First-principles data

According to GGA-PBEsol, the (110) Mg2RhAu surface (space group Fm-3m) (6.7 Å film) has a work function of 4.29 eV.
At the HSE level, a thin (10-10)-oriented layer of Sc2FeCo3 (about 8 Å thick (on the ordered crystal's own axes)) (remark: doubtful) shows a work function of 3.31 eV.
According to GGA-PBEsol, the (100) B11 TiAu surface (6.6 Å film) has a work function of 3.88 eV.
According to HSE, the (0001) Cu3Si surface (space group P63/mmc) (8.1 Å film) (remark: doubtful) has a work function of 4.74 eV.
According to r²SCAN, the (100) surface of Ta2Nb4CN5 (space group C2/m) (11.3 Å film) has a work function of 3.61 eV.
At the vdW-DF-C09 level, the (110) LiScIrSb surface (space group F-43m) (9.0 Å film) shows a work function of 2.22 eV.
According to r²SCAN+D3(BJ), a nanosheet of HfTa2Te6 (space group C2/m) (2 layers) has a work function of 4.74 eV.
At the r²SCAN+SOC level, the (110) surface of CaPtPdIn (space group F-43m) (7.1 Å film) shows a work function of 3.42 eV.
At the HSE level, a thin (110)-oriented layer of Ir5CoAl4 (about 8 Å thick, with Ni for the outermost Co) (remark: doubtful) shows a work function of 5.02 eV.
At the LDA level, the (100) Au8In surface (space group C2/m) (4.3 Å film) (remark: doubtful) shows a work function of 5.12 eV.
According to r²SCAN, the (010) ordered Zr0.6Ti0.4N surface (space group Immm) (8.9 Å film) has a work function of 2.17 eV.
At the r²SCAN level, the (111) Sc2Ni6B surface (space group Fm-3m) (8.6 Å film) shows a work function of 4.41 eV.
At the HSE level, the (10-10) surface of NbNi2 (space group P63/mmc) (8.2 Å film) shows a work function of 4.17 eV.
At the LDA level, the (100) surface of Ti3Se (space group I-4) (10.1 Å film) shows a work function of 3.38 eV.
According to PBEsol+D3(BJ), the (001) ZrGe3 surface (space group Cmcm) (5.7 Å film) has a work function of 4.38 eV.
According to r²SCAN, the (100) ZrMnPt2 surface (space group I-4m2) (7.8 Å film) has a work function of 4.38 eV.
At the r²SCAN level, the (100) AuAl surface (space group I4/mcm) (13.1 Å film) shows a work function of 4.16 eV.
According to GGA-PBEsol, the (110) surface of Cu4Al (space group I4/m) (12.2 Å film) has a work function of 4.39 eV.
At the MVS level, the (100) Ta4In surface (space group C2/m) (13.5 Å film) shows a work function of 4.16 eV.
At the r²SCAN+rVV10 level, the (110) surface of Y3ScIn4 (space group P4/mmm) (12.9 Å film) shows a work function of 3.77 eV.
At the HSE03 level, a thin (110)-oriented layer of AgCu3 (about 8 Å thick ({100} on the underlying cubic axes), with In for the outermost Ag) shows a work function of 4.38 eV.
At the HSE level, the (110) Pd8Sn surface (space group I4/mmm) (5.9 Å film) shows a work function of 4.92 eV.
At the LDA level, the (001) KAu3Sn3 surface (space group Pmmn) (9.3 Å film) shows a work function of 4.50 eV.
According to r²SCAN, the (100) NbPd8 surface (space group I4/mmm) (8.2 Å film) has a work function of 4.71 eV.